Simulation summary

Compound & Space group & Case & Functional & Remark & Result \\
\hline
TiNb2Mn3 & P4/mmm & - & AM05 & - & density of states within about 0.2 eV of the Fermi level 0.698 states/eV per atom; spin polarisation near the Fermi level -19.41 %; largest spin moment on one atom 0.246 μB \\
MgSn8 & I4/mmm & on the lattice of MgIn8 & HSE06 & doubtful & density of states within about 0.2 eV of the Fermi level 0.497 states/eV per atom \\